First-principles data

Calculations on the homogeneous gas-phase protolytic reaction between Mo(OH)₃Cl and H₂O producing Mo(OH)₄ and HCl with collision-limit rate theory on ωB97M-V//ωB97X-D3(BJ) (remark: this method missed its lab check on rates; no saddle was found, and the real rate may be far lower) yield a base-10 logarithm of an upper bound on the probability of reaction per collision (100 °C, high-pressure limit) of -9.3, a base-10 logarithm of an upper bound on the probability of reaction per collision (200 °C, high-pressure limit) of -7.2, a base-10 logarithm of an upper bound on the probability of reaction per collision (300 °C, high-pressure limit) of -5.9 and a base-10 logarithm of an upper bound on the probability of reaction per collision (400 °C, high-pressure limit) of -4.9.
With collision-limit rate theory on ωB97M-V//ωB97X-D3(BJ), we obtain for gas-phase abstraction from SiH(CH₃)₃ by atomic bromine to form SiH(CH₂)(CH₃)₂ and HBr (remark: no saddle was found, and the real rate may be far lower; a second search found a slower path, over a saddle) a base-10 logarithm of an upper bound on the probability of reaction per collision (100 °C, high-pressure limit) of -7.1, a base-10 logarithm of an upper bound on the probability of reaction per collision (200 °C, high-pressure limit) of -5.1, a base-10 logarithm of an upper bound on the probability of reaction per collision (300 °C, high-pressure limit) of -3.8 and a base-10 logarithm of an upper bound on the probability of reaction per collision (400 °C, high-pressure limit) of -2.9.
With collision-limit rate theory on ωB97M-V//ωB97X-D3(BJ), we obtain for the gas-phase protolysis GaF3 + (CH3)2NNH2 → Ga(CH3N(CH3)NH)F2 + HF (remark: this method missed its lab check on rates; no saddle was found, and the real rate may be far lower; the pair may be trapped as a complex) a base-10 logarithm of an upper bound on the probability of reaction per collision (100 °C, high-pressure limit) of -4.4, a base-10 logarithm of an upper bound on the probability of reaction per collision (200 °C, high-pressure limit) of -3.8, a base-10 logarithm of an upper bound on the probability of reaction per collision (300 °C, high-pressure limit) of -3.3 and a base-10 logarithm of an upper bound on the probability of reaction per collision (400 °C, high-pressure limit) of -3.0.
Calculations on the gas-phase ligand-exchange reaction ScBr₃ + Al(C₂H₅)₃ → Sc(C₂H₅)Br₂ + Al(C₂H₅)₂Br with collision-limit rate theory on ωB97M-V//ωB97X-D3(BJ) (remark: not checked against measurements; no saddle was found, and the real rate may be far lower; the pair may be trapped as a complex) yield a base-10 logarithm of an upper bound on the probability of reaction per collision (100 °C, high-pressure limit) of -1.4, a base-10 logarithm of an upper bound on the probability of reaction per collision (200 °C, high-pressure limit) of -0.9, a base-10 logarithm of an upper bound on the probability of reaction per collision (300 °C, high-pressure limit) of -0.7 and a base-10 logarithm of an upper bound on the probability of reaction per collision (400 °C, high-pressure limit) of -0.5.